{"compound": "AlSc", "space_group": "Pm3̄m", "system": "migration of a lattice Sc atom into a neighboring V_Sc site, jump distance 3.37 Å, fractional displacement (1, 0, 0)", "method": "r2SCAN", "remark": "not checked against measurements; may depend on the cell's size; the crystal distorts easily, so it may depend on the cell", "saddle-point energy relative to the initial state [eV]": 1.54}
{"compound": "Al₂Ti", "space_group": "Cmmm", "system": "migration of a lattice Al atom into a neighboring V_Al site, 2b-to-4j atomic jump on the aluminum sublattice, length 2.88 Å, vector (0, -0.17, 0.5) in units of the cell vectors, axes chosen so that a < b", "method": "r2SCAN", "remark": "not checked against measurements", "saddle-point energy relative to the initial state [eV]": 1.16, "reverse migration barrier [eV]": 1.75}
{"compound": "aluminium", "space_group": "Fm3̄m", "system": "vacancy-mediated jump of one Ir solute atom into an adjacent vacant Al site, jump distance 2.83 Å, fractional displacement (0, 0.5, 0.5)", "method": "RPBE", "remark": "not checked against measurements", "saddle-point energy relative to the initial state [eV]": 1.31}
{"compound": "W5Si3", "space_group": "I4/mcm", "system": "jump of one host W atom into a neighboring W vacancy, 2.73 Å jump with fractional vector -0.2, 0.2, 0, from the 16k W site to an equivalent one", "method": "PBEsol", "remark": "not checked against measurements", "saddle-point energy relative to the initial state [eV]": 2.97}